Relaxed structures from a DFT study of RuCl2(CO)3 adsorbed on Al-terminated RuAl(100) precovered with 3.7 C2H5 per nm²

They can include metastable forms and reference structures, such as a clean host or a free molecule. Learned potentials proposed many of the starting structures, and made any amorphous part.

A slab (Al48C11Cl2H20O3Ru37), relaxed in rev-vdW-DF2 with the first 48 atoms held:
121
Lattice="10.7907 0 0 -4.1503 9.9606 0 0 0 27.5" pbc="T T F"
Al 0 0 6
Al 4.15 0.83 6
Al 8.3 1.66 6
Al 1.66 2.49 6
Al 5.81 3.32 6
Al -0.83 4.15 6
Al 3.32 4.98 6
Al 7.471 5.81 6
Al 0.83 6.64 6
Al 4.98 7.471 6
Al -1.66 8.3 6
Al 2.49 9.131 6
Ru 2.075 0.415 7.496
Ru 6.225 1.245 7.496
Ru -0.415 2.075 7.496
Ru 3.735 2.905 7.496
Ru 7.886 3.735 7.496
Ru 1.245 4.565 7.496
Ru 5.395 5.395 7.496
Ru -1.245 6.225 7.496
Ru 2.905 7.056 7.496
Ru 7.055 7.886 7.496
Ru 0.415 8.716 7.496
Ru 4.565 9.546 7.496
Al 0 0 8.993
Al 4.15 0.83 8.993
Al 8.3 1.66 8.993
Al 1.66 2.49 8.993
Al 5.81 3.32 8.993
Al -0.83 4.15 8.993
Al 3.32 4.98 8.993
Al 7.471 5.81 8.993
Al 0.83 6.64 8.993
Al 4.98 7.471 8.993
Al -1.66 8.3 8.993
Al 2.49 9.131 8.993
Ru 2.075 0.415 10.489
Ru 6.225 1.245 10.489
Ru -0.415 2.075 10.489
Ru 3.735 2.905 10.489
Ru 7.886 3.735 10.489
Ru 1.245 4.565 10.489
Ru 5.395 5.395 10.489
Ru -1.245 6.225 10.489
Ru 2.905 7.056 10.489
Ru 7.055 7.886 10.489
Ru 0.415 8.716 10.489
Ru 4.565 9.546 10.489
Al -0.005 0.011 12
Al 4.135 0.841 11.977
Al 8.298 1.676 11.993
Al 1.648 2.493 11.989
Al 5.828 3.316 11.976
Al -0.809 4.139 12.005
Al 3.317 4.973 11.992
Al 7.476 5.811 11.99
Al 0.807 6.631 11.982
Al 4.973 7.484 11.968
Al -1.654 8.284 11.976
Al 2.508 9.123 11.977
Ru 2.064 0.407 13.519
Ru 6.216 1.213 13.49
Ru 3.742 2.923 13.527
Ru 1.258 4.581 13.547
Ru 5.407 5.392 13.485
Ru 2.883 7.04 13.49
Ru 7.055 7.89 13.492
Ru 0.435 8.733 13.495
Ru 4.568 9.587 13.543
Ru -0.451 2.063 13.555
Ru 7.935 3.774 13.557
Ru -1.268 6.167 13.557
Al 4.961 7.477 14.724
Al 1.656 2.49 14.775
Al 5.839 3.314 14.759
Al 0.802 6.647 14.842
Al -1.647 8.277 14.757
Al 4.149 0.834 14.878
Al 8.225 1.684 14.934
Al 2.513 9.1 14.925
Al 3.346 5.005 15.042
Al -0.762 4.137 15.136
Al 7.438 5.841 15.072
Al -4.14 9.944 15.062
O 0.941 7.046 16.816
C 3.734 5.318 17.001
H 4.337 6.251 17.001
H -2.118 7.932 16.982
C -0.676 3.808 17.131
C 7.383 6.14 17.069
C 1.532 8.055 17.107
C 6.551 9.901 17.064
Cl 4.295 0.777 17.175
Cl 7.579 1.797 17.197
H -0.791 2.711 17.165
H 5.362 3.837 17.155
H 9.714 0.366 17.306
H 6.411 6.599 17.319
H 1.337 1.592 17.381
H 6.498 8.846 17.377
H 1.487 3.867 17.51
H -1.593 4.191 17.607
H 7.388 5.168 17.592
H 2.823 5.568 17.563
H -1.32 6.476 17.616
C -2.278 7.011 17.604
C 4.504 4.234 17.743
Ru 2.255 9.586 17.763
C 0.988 0.66 17.87
H 1.881 0.035 18
H 3.862 3.369 17.965
C 0.538 4.157 17.994
H 0.606 5.231 18.208
C 3.752 8.661 18.409
H -2.465 7.406 18.618
H 4.942 4.587 18.693
H 0.642 0.956 18.876
O 4.594 8.065 18.922
H 0.507 3.633 18.964
C 5.963 0.094 19.596
O 5.596 0.184 20.682

A slab (Al48C11Cl2H20O3Ru37), relaxed in rev-vdW-DF2 with the first 48 atoms held:
121
Lattice="10.7907 0 0 -4.1503 9.9606 0 0 0 27.5" pbc="T T F"
Al 0 0 6
Al 4.15 0.83 6
Al 8.3 1.66 6
Al 1.66 2.49 6
Al 5.81 3.32 6
Al -0.83 4.15 6
Al 3.32 4.98 6
Al 7.471 5.81 6
Al 0.83 6.64 6
Al 4.98 7.471 6
Al -1.66 8.3 6
Al 2.49 9.131 6
Ru 2.075 0.415 7.496
Ru 6.225 1.245 7.496
Ru -0.415 2.075 7.496
Ru 3.735 2.905 7.496
Ru 7.886 3.735 7.496
Ru 1.245 4.565 7.496
Ru 5.395 5.395 7.496
Ru -1.245 6.225 7.496
Ru 2.905 7.056 7.496
Ru 7.055 7.886 7.496
Ru 0.415 8.716 7.496
Ru 4.565 9.546 7.496
Al 0 0 8.993
Al 4.15 0.83 8.993
Al 8.3 1.66 8.993
Al 1.66 2.49 8.993
Al 5.81 3.32 8.993
Al -0.83 4.15 8.993
Al 3.32 4.98 8.993
Al 7.471 5.81 8.993
Al 0.83 6.64 8.993
Al 4.98 7.471 8.993
Al -1.66 8.3 8.993
Al 2.49 9.131 8.993
Ru 2.075 0.415 10.489
Ru 6.225 1.245 10.489
Ru -0.415 2.075 10.489
Ru 3.735 2.905 10.489
Ru 7.886 3.735 10.489
Ru 1.245 4.565 10.489
Ru 5.395 5.395 10.489
Ru -1.245 6.225 10.489
Ru 2.905 7.056 10.489
Ru 7.055 7.886 10.489
Ru 0.415 8.716 10.489
Ru 4.565 9.546 10.489
Al 4.168 0.834 11.992
Al 8.307 1.673 11.99
Al 1.657 2.511 11.981
Al 5.811 3.318 11.983
Al -0.821 4.166 11.991
Al 3.329 4.987 11.995
Al 7.472 5.793 11.997
Al 0.813 6.628 12.003
Al 4.969 7.468 11.98
Al -1.661 8.302 11.978
Al 2.479 9.118 11.978
Al 6.635 9.948 11.966
Ru 2.081 0.438 13.47
Ru 6.255 1.238 13.514
Ru -0.409 2.07 13.509
Ru 3.718 2.928 13.527
Ru 7.892 3.731 13.537
Ru 5.405 5.393 13.523
Ru -1.276 6.256 13.54
Ru 2.863 7.027 13.536
Ru 7.07 7.845 13.523
Ru 0.397 8.691 13.531
Ru 4.55 9.565 13.502
Ru 1.288 4.581 13.554
Al 5.821 3.312 14.808
Al -0.813 4.163 14.769
Al 4.958 7.481 14.763
Al 2.483 9.114 14.806
Al 6.648 9.937 14.751
Al 4.155 0.836 14.858
Al 1.662 2.484 14.908
Al -1.68 8.364 14.9
Al 8.332 1.664 15.053
Al 3.364 5.005 15.081
Al 7.443 5.758 15.107
Al 0.789 6.615 15.074
O 5.758 2.965 16.862
H -0.786 4.72 16.942
H 5.043 6.901 16.875
H 10.478 0.318 16.951
O 2.161 9.221 17.043
C 8.659 1.562 17.054
C 3.588 5.26 17.085
C 7.559 6.039 17.108
C 0.526 6.507 17.084
C 4.949 2.166 17.204
Cl 1.8 2.267 17.231
H -2.183 6.356 17.199
Cl -1.96 8.935 17.19
H 9.166 2.502 17.34
H 6.996 6.972 17.291
H -0.157 7.325 17.349
C 1.138 9.742 17.322
H 3.407 7.42 17.374
H 4.851 9.38 17.385
C 9.514 0.385 17.512
H 4.243 4.482 17.488
C 4.144 6.619 17.484
Ru 3.801 0.811 17.594
H 7.715 1.557 17.622
H 2.621 5.104 17.578
C -0.029 5.194 17.624
H 1.469 6.736 17.6
H 0.751 4.441 17.773
H 7.778 4.097 18.119
C 7.274 5.065 18.254
H 6.202 4.858 18.367
H 4.527 6.662 18.52
H 9.841 0.458 18.565
H -0.577 5.304 18.575
H 7.622 5.481 19.216
C 3.454 0.764 19.568
O 3.569 0.799 20.709

A slab (Al48C11Cl2H20O3Ru37), relaxed in rev-vdW-DF2 with the first 48 atoms held:
121
Lattice="10.7907 0 0 -4.1503 9.9606 0 0 0 27.5" pbc="T T F"
Al 0 0 6
Al 4.15 0.83 6
Al 8.3 1.66 6
Al 1.66 2.49 6
Al 5.81 3.32 6
Al -0.83 4.15 6
Al 3.32 4.98 6
Al 7.471 5.81 6
Al 0.83 6.64 6
Al 4.98 7.471 6
Al -1.66 8.3 6
Al 2.49 9.131 6
Ru 2.075 0.415 7.496
Ru 6.225 1.245 7.496
Ru -0.415 2.075 7.496
Ru 3.735 2.905 7.496
Ru 7.886 3.735 7.496
Ru 1.245 4.565 7.496
Ru 5.395 5.395 7.496
Ru -1.245 6.225 7.496
Ru 2.905 7.056 7.496
Ru 7.055 7.886 7.496
Ru 0.415 8.716 7.496
Ru 4.565 9.546 7.496
Al 0 0 8.993
Al 4.15 0.83 8.993
Al 8.3 1.66 8.993
Al 1.66 2.49 8.993
Al 5.81 3.32 8.993
Al -0.83 4.15 8.993
Al 3.32 4.98 8.993
Al 7.471 5.81 8.993
Al 0.83 6.64 8.993
Al 4.98 7.471 8.993
Al -1.66 8.3 8.993
Al 2.49 9.131 8.993
Ru 2.075 0.415 10.489
Ru 6.225 1.245 10.489
Ru -0.415 2.075 10.489
Ru 3.735 2.905 10.489
Ru 7.886 3.735 10.489
Ru 1.245 4.565 10.489
Ru 5.395 5.395 10.489
Ru -1.245 6.225 10.489
Ru 2.905 7.056 10.489
Ru 7.055 7.886 10.489
Ru 0.415 8.716 10.489
Ru 4.565 9.546 10.489
Al 0.004 0.019 11.981
Al 4.153 0.84 11.991
Al 8.318 1.663 11.98
Al 1.656 2.487 12.006
Al 5.803 3.311 11.975
Al -0.818 4.167 12.005
Al 3.302 4.964 11.997
Al 7.475 5.801 11.969
Al 0.827 6.628 11.993
Al 4.981 7.478 11.96
Al -1.657 8.31 11.995
Al 2.477 9.116 11.982
Ru 2.1 0.426 13.538
Ru 6.25 1.221 13.495
Ru -0.409 2.124 13.546
Ru 7.913 3.715 13.52
Ru 5.375 5.391 13.484
Ru -1.246 6.244 13.521
Ru 2.9 7.039 13.494
Ru 7.075 7.889 13.491
Ru 0.392 8.723 13.533
Ru 4.542 9.559 13.509
Ru 3.695 2.911 13.557
Ru 1.251 4.529 13.579
Al 10.784 0.012 14.748
Al 5.812 3.308 14.75
Al 4.984 7.479 14.742
Al 7.457 5.793 14.767
Al 0.827 6.622 14.842
Al 4.201 0.849 14.896
Al 8.301 1.65 14.932
Al 2.48 9.091 14.919
Al 1.656 2.488 15.14
Al -0.835 4.203 15.073
Al 3.327 4.997 15.052
Al -1.68 8.303 15.07
O 0.987 7.014 16.843
H 7.985 5.736 16.866
H 1.839 0.907 17.024
H 0.27 1.688 17.031
C 3.516 5.123 17.046
C 1.36 1.901 17.058
C -1.042 4.422 17.071
C 1.537 8.053 17.099
C -1.859 8.278 17.086
Cl 4.651 1.068 17.18
Cl 8.159 1.482 17.241
H 5.236 3.751 17.191
H 3.316 6.165 17.337
H 6.893 7.505 17.346
H -3.82 9.269 17.293
H -0.266 5.118 17.427
H 5.638 5.465 17.418
H 7.628 4.093 17.462
H 2.704 4.538 17.5
C 8.373 4.897 17.508
H -1.384 7.358 17.462
H -1.252 9.101 17.5
H -0.83 3.461 17.56
C 4.865 4.707 17.62
C -3.277 8.367 17.643
Ru 2.391 9.532 17.73
C 3.842 8.502 18.299
C 1.69 2.527 18.415
H 8.342 5.332 18.523
H 2.773 2.66 18.55
H 1.21 3.506 18.555
H 4.847 4.546 18.713
O 4.714 7.897 18.748
H -3.303 8.413 18.746
H 1.343 1.879 19.239
C 6.165 0.029 19.584
O 5.824 0.114 20.679

A slab (Al48C11Cl2H20O3Ru37), relaxed in rev-vdW-DF2 with the first 48 atoms held:
121
Lattice="10.7907 0 0 -4.1503 9.9606 0 0 0 27.5" pbc="T T F"
Al 0 0 6
Al 4.15 0.83 6
Al 8.3 1.66 6
Al 1.66 2.49 6
Al 5.81 3.32 6
Al -0.83 4.15 6
Al 3.32 4.98 6
Al 7.471 5.81 6
Al 0.83 6.64 6
Al 4.98 7.471 6
Al -1.66 8.3 6
Al 2.49 9.131 6
Ru 2.075 0.415 7.496
Ru 6.225 1.245 7.496
Ru -0.415 2.075 7.496
Ru 3.735 2.905 7.496
Ru 7.886 3.735 7.496
Ru 1.245 4.565 7.496
Ru 5.395 5.395 7.496
Ru -1.245 6.225 7.496
Ru 2.905 7.056 7.496
Ru 7.055 7.886 7.496
Ru 0.415 8.716 7.496
Ru 4.565 9.546 7.496
Al 0 0 8.993
Al 4.15 0.83 8.993
Al 8.3 1.66 8.993
Al 1.66 2.49 8.993
Al 5.81 3.32 8.993
Al -0.83 4.15 8.993
Al 3.32 4.98 8.993
Al 7.471 5.81 8.993
Al 0.83 6.64 8.993
Al 4.98 7.471 8.993
Al -1.66 8.3 8.993
Al 2.49 9.131 8.993
Ru 2.075 0.415 10.489
Ru 6.225 1.245 10.489
Ru -0.415 2.075 10.489
Ru 3.735 2.905 10.489
Ru 7.886 3.735 10.489
Ru 1.245 4.565 10.489
Ru 5.395 5.395 10.489
Ru -1.245 6.225 10.489
Ru 2.905 7.056 10.489
Ru 7.055 7.886 10.489
Ru 0.415 8.716 10.489
Ru 4.565 9.546 10.489
Al 0.001 0.008 11.981
Al 4.165 0.82 11.978
Al 8.319 1.639 11.992
Al 1.642 2.497 11.994
Al 5.785 3.319 11.982
Al -0.842 4.15 11.991
Al 3.313 4.989 11.981
Al 7.485 5.798 11.983
Al 0.853 6.637 11.997
Al 4.978 7.468 11.984
Al -1.663 8.319 11.979
Al 2.485 9.139 11.983
Ru 2.082 0.451 13.531
Ru 6.258 1.29 13.536
Ru -0.417 2.101 13.539
Ru 3.703 2.894 13.491
Ru 7.842 3.68 13.495
Ru 1.214 4.565 13.537
Ru 5.424 5.39 13.515
Ru -1.216 6.251 13.501
Ru 2.922 7.072 13.535
Ru 7.064 7.86 13.495
Ru 0.399 8.684 13.528
Ru 4.568 9.532 13.532
Al 0.008 0 14.761
Al 4.178 0.823 14.781
Al 3.321 4.979 14.755
Al 2.477 9.152 14.79
Al -0.897 4.158 14.874
Al 7.511 5.772 14.865
Al 5.036 7.446 14.922
Al -1.693 8.313 14.889
Al 5.736 3.336 15.036
Al 8.334 1.635 15.072
Al 1.638 2.521 15.094
Al 0.859 6.633 15.056
O -1.486 4.447 16.767
C 8.385 5.28 16.78
H 3.923 1.556 16.932
C 5.296 3.276 17.007
C 8.302 1.578 17.088
C 1.47 2.758 17.092
H 2.845 5.426 17.072
C 0.975 6.604 17.066
H 0.708 3.548 17.212
H 4.545 4.061 17.216
Cl 5.557 7.221 17.227
Cl -1.924 8.448 17.204
H 2.99 9.648 17.157
H 7.607 2.362 17.418
H 0.21 5.901 17.423
H 0.676 7.596 17.445
H 0.386 0.866 17.455
H 5.576 1.159 17.487
C 4.796 1.931 17.524
H 9.288 1.898 17.458
H 2.394 3.215 17.486
H 6.183 3.576 17.583
C 7.932 0.242 17.724
C 2.327 6.228 17.654
H 3.018 7.08 17.667
H 4.641 9.522 17.767
C 1.092 1.556 17.96
H 1.973 0.954 18.217
Ru 7.771 6.474 18.162
H 4.413 1.966 18.56
H 7.533 0.341 18.749
H 2.261 5.831 18.682
H 0.609 1.855 18.906
C 6.914 5.229 19.271
C -1.576 6.276 19.302
O 6.436 4.497 20.022
O -0.702 6.137 20.047

A slab (Al48C11Cl2H20O3Ru37), relaxed in rev-vdW-DF2 with the first 48 atoms held:
121
Lattice="10.7907 0 0 -4.1503 9.9606 0 0 0 27.5" pbc="T T F"
Al 0 0 6
Al 4.15 0.83 6
Al 8.3 1.66 6
Al 1.66 2.49 6
Al 5.81 3.32 6
Al -0.83 4.15 6
Al 3.32 4.98 6
Al 7.471 5.81 6
Al 0.83 6.64 6
Al 4.98 7.471 6
Al -1.66 8.3 6
Al 2.49 9.131 6
Ru 2.075 0.415 7.496
Ru 6.225 1.245 7.496
Ru -0.415 2.075 7.496
Ru 3.735 2.905 7.496
Ru 7.886 3.735 7.496
Ru 1.245 4.565 7.496
Ru 5.395 5.395 7.496
Ru -1.245 6.225 7.496
Ru 2.905 7.056 7.496
Ru 7.055 7.886 7.496
Ru 0.415 8.716 7.496
Ru 4.565 9.546 7.496
Al 0 0 8.993
Al 4.15 0.83 8.993
Al 8.3 1.66 8.993
Al 1.66 2.49 8.993
Al 5.81 3.32 8.993
Al -0.83 4.15 8.993
Al 3.32 4.98 8.993
Al 7.471 5.81 8.993
Al 0.83 6.64 8.993
Al 4.98 7.471 8.993
Al -1.66 8.3 8.993
Al 2.49 9.131 8.993
Ru 2.075 0.415 10.489
Ru 6.225 1.245 10.489
Ru -0.415 2.075 10.489
Ru 3.735 2.905 10.489
Ru 7.886 3.735 10.489
Ru 1.245 4.565 10.489
Ru 5.395 5.395 10.489
Ru -1.245 6.225 10.489
Ru 2.905 7.056 10.489
Ru 7.055 7.886 10.489
Ru 0.415 8.716 10.489
Ru 4.565 9.546 10.489
Al 10.786 0.006 11.971
Al 4.158 0.855 11.988
Al 8.306 1.673 11.994
Al 1.654 2.495 11.994
Al 5.814 3.32 11.988
Al -0.815 4.157 12.012
Al 3.314 4.979 11.994
Al 7.463 5.794 12
Al 0.82 6.62 11.983
Al 4.983 7.473 11.972
Al -1.657 8.288 11.973
Al 2.487 9.124 11.968
Ru 2.087 0.413 13.485
Ru 6.243 1.243 13.509
Ru -0.435 2.094 13.544
Ru 7.917 3.733 13.549
Ru 5.386 5.391 13.517
Ru -1.285 6.209 13.538
Ru 2.903 7.035 13.51
Ru 7.085 7.873 13.507
Ru 0.399 8.723 13.492
Ru 4.55 9.568 13.502
Ru 3.717 2.945 13.55
Ru 1.27 4.538 13.565
Al 5.834 3.324 14.808
Al 0.803 6.633 14.762
Al 4.994 7.492 14.759
Al 2.485 9.104 14.8
Al -4.148 9.957 14.755
Al 4.158 0.853 14.867
Al 1.658 2.443 14.925
Al -1.647 8.316 14.901
Al 8.286 1.646 15.071
Al -0.806 4.156 15.069
Al 3.332 5.035 15.12
Al 7.445 5.802 15.051
H 5.335 7.074 16.829
O 2.126 9.099 16.889
O 5.657 3.078 16.982
H 10.271 0.408 17.098
C 8.31 1.417 17.083
C -0.841 4.204 17.08
C 3.463 5.18 17.143
C 7.223 5.974 17.055
H -0.028 6.255 17.142
Cl 1.75 2.037 17.246
Cl -1.605 8.636 17.234
C 1.18 9.723 17.234
C 4.908 2.22 17.292
H -0.457 3.242 17.448
H 8.887 4.226 17.351
H 4.518 5.03 17.417
H 6.694 8.055 17.423
H 4.734 9.297 17.397
H 7.304 1.18 17.451
H 8.547 2.38 17.546
H 6.911 5 17.461
H 8.205 6.188 17.499
H 1.971 6.753 17.518
C 6.251 7.054 17.479
C 9.271 0.348 17.588
Ru 3.856 0.757 17.602
H 2.935 4.303 17.554
H 3.624 7.306 17.665
C -0.094 5.333 17.765
C 2.969 6.445 17.847
H 0.931 5.029 17.998
H 5.835 6.922 18.493
H 9.488 0.42 18.669
H -0.566 5.664 18.708
H 2.917 6.316 18.944
C 3.531 0.696 19.584
O 3.66 0.708 20.723

A slab (Al48C8H20Ru36), relaxed in rev-vdW-DF2 with the first 48 atoms held:
112
Lattice="10.7907 0 0 -4.1503 9.9606 0 0 0 27.5" pbc="T T F"
Al 0 0 6
Al 4.15 0.83 6
Al 8.3 1.66 6
Al 1.66 2.49 6
Al 5.81 3.32 6
Al -0.83 4.15 6
Al 3.32 4.98 6
Al 7.471 5.81 6
Al 0.83 6.64 6
Al 4.98 7.471 6
Al -1.66 8.3 6
Al 2.49 9.131 6
Ru 2.075 0.415 7.496
Ru 6.225 1.245 7.496
Ru -0.415 2.075 7.496
Ru 3.735 2.905 7.496
Ru 7.886 3.735 7.496
Ru 1.245 4.565 7.496
Ru 5.395 5.395 7.496
Ru -1.245 6.225 7.496
Ru 2.905 7.056 7.496
Ru 7.055 7.886 7.496
Ru 0.415 8.716 7.496
Ru 4.565 9.546 7.496
Al 0 0 8.993
Al 4.15 0.83 8.993
Al 8.3 1.66 8.993
Al 1.66 2.49 8.993
Al 5.81 3.32 8.993
Al -0.83 4.15 8.993
Al 3.32 4.98 8.993
Al 7.471 5.81 8.993
Al 0.83 6.64 8.993
Al 4.98 7.471 8.993
Al -1.66 8.3 8.993
Al 2.49 9.131 8.993
Ru 2.075 0.415 10.489
Ru 6.225 1.245 10.489
Ru -0.415 2.075 10.489
Ru 3.735 2.905 10.489
Ru 7.886 3.735 10.489
Ru 1.245 4.565 10.489
Ru 5.395 5.395 10.489
Ru -1.245 6.225 10.489
Ru 2.905 7.056 10.489
Ru 7.055 7.886 10.489
Ru 0.415 8.716 10.489
Ru 4.565 9.546 10.489
Al -0.001 0.005 11.986
Al 4.139 0.837 11.97
Al 8.297 1.681 11.976
Al 1.663 2.494 11.978
Al 5.828 3.318 11.974
Al -0.818 4.147 12.003
Al 3.312 4.979 11.995
Al 7.471 5.818 11.994
Al 0.81 6.629 11.984
Al 4.977 7.47 11.966
Al -1.651 8.279 11.977
Al 2.496 9.124 11.967
Ru 2.05 0.396 13.517
Ru 6.217 1.234 13.511
Ru -0.41 2.072 13.515
Ru 3.743 2.935 13.52
Ru 5.401 5.39 13.501
Ru 2.896 7.03 13.516
Ru 7.059 7.9 13.503
Ru 0.42 8.722 13.516
Ru 4.584 9.56 13.509
Ru 7.916 3.793 13.562
Ru 1.249 4.563 13.553
Ru -1.28 6.167 13.573
Al 4.985 7.47 14.738
Al 4.119 0.85 14.774
Al 8.298 1.685 14.759
Al 1.667 2.483 14.779
Al 5.835 3.329 14.781
Al 0.804 6.631 14.79
Al -1.661 8.274 14.783
Al 2.518 9.111 14.779
Al -0.8 4.106 15.119
Al 3.345 4.993 15.067
Al 7.414 5.863 15.089
Al 6.63 9.959 15.061
H -2.23 8.033 17.025
C 10.732 0.109 17.077
C -0.901 3.883 17.121
C 3.67 5.101 17.059
C 7.285 6.245 17.076
H 1.292 1.831 17.247
H 5.323 3.652 17.169
H 4.292 6.002 17.221
H 6.325 6.773 17.239
H 9.79 0.624 17.347
H -0.976 2.796 17.31
H 8.919 4.291 17.443
H 6.489 9.058 17.508
H 2.064 0.279 17.603
H 3.747 2.986 17.639
H 2.728 5.303 17.59
H -1.41 6.571 17.617
C -2.372 7.102 17.63
C 1.12 0.839 17.72
C 4.367 3.898 17.691
H 7.2 5.315 17.665
H 0.427 5.52 17.744
H 1.168 3.923 17.825
C 0.221 4.46 17.984
H 4.648 4.054 18.747
H -2.546 7.469 18.657
H 0.984 1.043 18.796
H 0.002 4.416 19.065
